Simulation summary

A neutral vacant Sr site (site 1 of 2) in Sr2CaSnTe4 in P2/m (32-atom supercell) was studied in PBEsol (remark: doubtful), where its net magnetic moment of the simulation cell (spin only) equals 0.473 μ_B and its maximum spin magnetic moment on a single atom equals 0.039 μ_B.
Within r2SCAN, a neutral Li interstitial in TlGeSbBr6 in P312 (27-atom cell) is found to have a net magnetic moment of the simulation cell (spin only) of 1 μ_B and a maximum spin magnetic moment on a single atom of 0.127 μ_B.
Within PBEsol+D3(BJ), an As substitutional on Cd in stannite Cu2CdSiTe4 in I-42m (1-in-4 replacement) (remark: doubtful) is found to have a net magnetic moment of the simulation cell (spin only) of 0.111 μ_B and a maximum spin magnetic moment on a single atom of 0.024 μ_B.
Within HSE06, a Zn substitutional on Li in Li2VF6 in P42/mnm (1-in-8 replacement) is found to have a net magnetic moment of the simulation cell (spin only) of 5 μ_B and a maximum spin magnetic moment on a single atom of 1.531 μ_B.
A Fe substitutional on Cr in CrPd9Ag2 in P4/mmm (1-in-4 replacement) was studied in BEEF-vdW (remark: not the ground state; doubtful), where its net magnetic moment of the simulation cell (spin only) equals 13.74 μ_B.
A Na substitutional on Al in sodalite-type Ca4Al6O13 (1-in-12 replacement) was studied in LDA, where its net magnetic moment of the simulation cell (spin only) equals 2 μ_B and its maximum spin magnetic moment on a single atom equals 0.335 μ_B.
A Ge substitutional on B (next to 1 F and 3 O) in BiB2O4F in P32 (1-in-6 replacement) was studied in r2SCAN (remark: doubtful: the cell isn't fully relaxed), where its net magnetic moment of the simulation cell (spin only) equals 1 μ_B and its maximum spin magnetic moment on a single atom equals 0.150 μ_B.
A neutral H interstitial in Cs2PdH4 in P42/mnm (28-atom cell) was studied in PBEsol, where its net magnetic moment of the simulation cell (spin only) equals 1 μ_B and its maximum spin magnetic moment on a single atom equals 0.315 μ_B.
Hf substituting for V in Mg3V2O8 in Cmce (1 in 4) was studied in N12, where its net magnetic moment of the simulation cell (spin only) equals 1 μ_B and its maximum spin magnetic moment on a single atom equals 0.269 μ_B.
An As substitutional on Ge in Mg2Co2Ge in C2/m (1-in-6 replacement) was studied in AM05 (remark: doubtful), where its net magnetic moment of the simulation cell (spin only) equals 0.108 μ_B and its maximum spin magnetic moment on a single atom equals 0.013 μ_B.
Cs4In2SeCl9 in I4/mmm (middle pair) was studied in HSE06, where its net magnetic moment of the simulation cell (spin only) equals 2 μ_B and its maximum spin magnetic moment on a single atom equals 0.628 μ_B.
Within LMBJ, a Sn substitutional on In in Li2InGaS4 in I-4 (1-in-4 replacement) is found to have a net magnetic moment of the simulation cell (spin only) of 1 μ_B and a maximum spin magnetic moment on a single atom of 0.214 μ_B.
Within WC, a neutral vacant Co site in a sheet of CoFCl (36-atom supercell) is found to have a net magnetic moment of the simulation cell (spin only) of 35 μ_B and a maximum spin magnetic moment on a single atom of 2.611 μ_B.
Within HSE06, a neutral Cs vacancy in Cs2KRhF6 in Fm-3m (40-atom cell) is found to have a net magnetic moment of the simulation cell (spin only) of 1 μ_B.
Within mBEEF, N substituting for S (site 1 of 6) in Hg2Zn5S6Se in Cm (16.7% N) (remark: doubtful: the moment doesn't fit the electron count, so bands are partly filled on this k-mesh) is found to have a net magnetic moment of the simulation cell (spin only) of 0.641 μ_B and a maximum spin magnetic moment on a single atom of 0.201 μ_B.
A neutral vacant S site in Rb2Mn3S4 in Ibam (36-atom supercell) was studied in r2SCAN+rVV10 (remark: not the ground state), where its net magnetic moment of the simulation cell (spin only) equals 60 μ_B and its maximum spin magnetic moment on a single atom equals 4.475 μ_B.
Within r2SCAN, a Li substitutional on Si in SiO2 in I-42d (6.25% Li substitution) is found to have a net magnetic moment of the simulation cell (spin only) of 3 μ_B and a maximum spin magnetic moment on a single atom of 0.550 μ_B.
Within r2SCAN, a P substitutional on Se (site 1 of 4) in YSeF in P21/m (6.25% P substitution) is found to have a net magnetic moment of the simulation cell (spin only) of 1 μ_B and a maximum spin magnetic moment on a single atom of 0.557 μ_B.
Within PBEsol+D3(BJ), a Te substitutional on Cl (site 1 of 2) in CaHCl2 in P-1 (1-in-20 replacement) is found to have a net magnetic moment of the simulation cell (spin only) of 1 μ_B and a maximum spin magnetic moment on a single atom of 0.429 μ_B.
A neutral vacant Mn site in Mg3MnO4 in Cmmm (32-atom supercell) was studied in r2SCAN+rVV10, where its net magnetic moment of the simulation cell (spin only) equals 5 μ_B and its maximum spin magnetic moment on a single atom equals 4.311 μ_B.
Within HSEsol, a neutral vacant Mo site (site 4 of 4) in Mo4SSe5Te2 in P3m1 (36-atom supercell) (remark: doubtful) is found to have a net magnetic moment of the simulation cell (spin only) of 0.444 μ_B and a maximum spin magnetic moment on a single atom of 0.171 μ_B.
A neutral H interstitial in Cs5HF4 in I4/m (30-atom cell) was studied in r2SCAN, where its net magnetic moment of the simulation cell (spin only) equals 1 μ_B and its maximum spin magnetic moment on a single atom equals 0.033 μ_B.
Within r2SCAN, a neutral H interstitial in La2HfO5 in Cmcm (48-atom cell) is found to have a net magnetic moment of the simulation cell (spin only) of 1 μ_B and a maximum spin magnetic moment on a single atom of 0.043 μ_B.
Within r2SCAN+rVV10, a F substitutional on O (1-fold site) in VMoO5 in P4/n (10% F substitution) is found to have a net magnetic moment of the simulation cell (spin only) of 3 μ_B and a maximum spin magnetic moment on a single atom of 1.811 μ_B.
A Sb substitutional on Pt in PtTeCl2 in P21/m (1-in-8 replacement) was studied in vdW-DF-cx, where its net magnetic moment of the simulation cell (spin only) equals 0.993 μ_B and its maximum spin magnetic moment on a single atom equals 0.241 μ_B.
A Nb substitutional on Hf in MgSc2HfO6 in R3 (1-in-4 replacement) was studied in PBEsol, where its net magnetic moment of the simulation cell (spin only) equals 0.998 μ_B.
Within HSE06, a neutral vacant Zn site (site 1 of 2) in Mg3Cd3Zn2S8 in P-4 (32-atom supercell) is found to have a net magnetic moment of the simulation cell (spin only) of 2 μ_B and a maximum spin magnetic moment on a single atom of 0.300 μ_B.
Within WC, a Mo substitutional on Cr in CrAuSe4 in P2/m (1-in-4 replacement) (remark: doubtful: the moment doesn't fit the electron count, so bands are partly filled on this k-mesh) is found to have a net magnetic moment of the simulation cell (spin only) of 0.561 μ_B and a maximum spin magnetic moment on a single atom of 3.131 μ_B.
A Ge substitutional on Nb in B-Nb2O5 (1-in-8 replacement) was studied in PBEsol, where its net magnetic moment of the simulation cell (spin only) equals 0.997 μ_B and its maximum spin magnetic moment on a single atom equals 0.345 μ_B.
Within PBEsol, a Hf substitutional on Al in ScAlO3 perovskite in Pnma (1-in-8 replacement) is found to have a net magnetic moment of the simulation cell (spin only) of 1 μ_B.
Within LDA, a Fe substitutional on Zr in ZrSe3 in P21/m (1-in-8 replacement) is found to have a net magnetic moment of the simulation cell (spin only) of 3.99 μ_B and a maximum spin magnetic moment on a single atom of 2.900 μ_B.
Within WC, a Hg substitutional on Li in LiSbF6 in R-3 (1-in-4 replacement) (remark: doubtful) is found to have a net magnetic moment of the simulation cell (spin only) of 0.000 μ_B and a maximum spin magnetic moment on a single atom of 0.000 μ_B.